| Formula | Symmetry | Case | Method | Remark | Result |
|---|---|---|---|---|---|
| Ru | P6₃/mmc | Ca on Ru's site at the I2 stacking fault on (0001) | PBEsol on r²SCAN geometries | not checked against measurements; the reference site may not be converged | segregation energy at the site closest to the fault plane (negative = bound) -0.930 eV |
| AlP | F-43m | Cd on Al's site at the intrinsic stacking fault on (111), charge -1 | r²SCAN (VASP) | not checked against measurements; uncertain by about 0.005 eV from the potential step across the fault | dopant segregation energy at the site closest to the fault plane, taken from the side of the polar fault with the lower dopant energy, negative values meaning segregation is favored -0.001 eV; dopant segregation energy at the most favorable site near the fault, taken from the side of the polar fault with the lower dopant energy, negative values meaning segregation is favored -0.020 eV |
| Al₃Sc | Pm-3m | Ge on Sc's site at the superlattice intrinsic stacking fault on (111), displacement vector 1/3[-1-12] | RPBE on r²SCAN geometries | not checked against measurements | segregation energy at the site closest to the fault plane (negative = bound) -0.347 eV |
| Rh | Fm-3m | interstitial N at the coherent twin boundary on (111) | DFT-r2SCAN | not checked against measurements | segregation energy for the most stable site in the planar fault, with negative values meaning binding 0.026 eV; minimum segregation energy among sites near the fault, negative if attractive 0.018 eV |